Calculated properties

the reaction Rh(acac)(CO)2* → Rh(CO)2* + acac* on Rh(111) precovered with 3.8 NH per nm², 1.57 nm² cell, acac: acetylacetonate by harmonic transition-state theory on rev-vdW-DF2 (remark: this method missed its lab check on clean surfaces' barriers; may be too fast, as any rise to the separated fragments isn't counted) → log10 of the forward rate constant in s⁻¹ (200 °C) 3.7, log10 of the forward rate constant in s⁻¹ (300 °C) 5.5, log10 of the forward rate constant in s⁻¹ (400 °C) 6.9, log10 of the reaction probability per collision from the gas (300 °C, if the layer doesn't block it) 0.0
CO2(ads) → CO(ads) + O(ads) on Si-terminated Mo5Si3(110) by harmonic transition-state theory on rev-vdW-DF2 (remark: this method missed its lab check on barriers) → log10 of the forward rate constant in s⁻¹ (200 °C) 8.2, log10 of the forward rate constant in s⁻¹ (300 °C) 9.2, log10 of the forward rate constant in s⁻¹ (400 °C) 9.8, log10 of the backward rate constant in s⁻¹ (300 °C, per site at unit coverages) -4.1, log10 of the reaction probability per collision from the gas (300 °C) -1.8
the reaction CH3CH2CH2* → CH3CH2CH* + H* on Si/Ti-terminated C54-TiSi2(131) (axes a < b < c) by harmonic transition-state theory on optB88-vdW//rev-vdW-DF2 (remark: the same calculation in rev-vdW-DF2 missed its lab check on barriers) → log10 of the forward rate constant in s⁻¹ (200 °C) 6.2, log10 of the forward rate constant in s⁻¹ (300 °C) 7.4, log10 of the forward rate constant in s⁻¹ (400 °C) 8.3, log10 of the backward rate constant in s⁻¹ (300 °C, per site at unit coverages) 5.7
reaction RhCp(CO)2* + H* → Rh(CO)2* + CpH* on Al/Rh-terminated RhAl(110) by harmonic transition-state theory on rev-vdW-DF2 (remark: this method missed its lab check on barriers; the saddle has no imaginary mode on a rigid slab; the saddle is only one stage's, and another may be higher; the barrier may be too low, as DFT didn't follow the whole path; DFT didn't follow the whole path) → log10 of the forward rate constant in s⁻¹ (200 °C, per site at unit coverages) 0.7, log10 of the forward rate constant in s⁻¹ (300 °C, per site at unit coverages) 2.9, log10 of the forward rate constant in s⁻¹ (400 °C, per site at unit coverages) 4.4, log10 of the backward rate constant in s⁻¹ (300 °C, per site at unit coverages) 0.1
reaction MoCp2* → Mo(cyclo[CCHCHCHCH])(Cp)* + H* on Mo/N-terminated β-Mo2N(001) by harmonic transition-state theory on RPBE//rev-vdW-DF2 → log10 of the forward rate constant in s⁻¹ (200 °C) 8.7, log10 of the forward rate constant in s⁻¹ (300 °C) 9.4, log10 of the forward rate constant in s⁻¹ (400 °C) 9.9, log10 of the backward rate constant in s⁻¹ (300 °C, per site at unit coverages) 6.3
breakdown of COH already adsorbed on N/Ti-terminated TiN(100) into OH* and adsorbed C by harmonic transition-state theory on optB88-vdW//rev-vdW-DF2 (remark: the same calculation in rev-vdW-DF2 missed its lab check on barriers) → log10 of the forward rate constant in s⁻¹ (200 °C) 10.3, log10 of the forward rate constant in s⁻¹ (300 °C) 10.8, log10 of the forward rate constant in s⁻¹ (400 °C) 11.1, log10 of the backward rate constant in s⁻¹ (300 °C, per site at unit coverages) 2.6
cyclo[CH(O)CHCHCHCHCH](ad) → C6H6(ad) + O(ad) on iridium (111) by harmonic transition-state theory on rev-vdW-DF2 (remark: this method missed its lab check on barriers) → log10 of the forward rate constant in s⁻¹ (200 °C) 0.1, log10 of the forward rate constant in s⁻¹ (300 °C) 2.4, log10 of the forward rate constant in s⁻¹ (400 °C) 4.0, log10 of the backward rate constant in s⁻¹ (300 °C, per site at unit coverages) -2.5
reaction of adsorbed Hf(NH2)Cl3 to give adsorbed Hf(HCl)(NH)Cl2 on a slab of HfN(100) terminated by Hf/N by harmonic transition-state theory on r2SCAN+rVV10//rev-vdW-DF2 (remark: the same calculation in rev-vdW-DF2 missed its lab check on barriers; the program warned about an electronic state) → log10 of the forward rate constant in s⁻¹ (200 °C) -18.1, log10 of the forward rate constant in s⁻¹ (300 °C) -12.4, log10 of the forward rate constant in s⁻¹ (400 °C) -8.3, log10 of the backward rate constant in s⁻¹ (300 °C) 12.1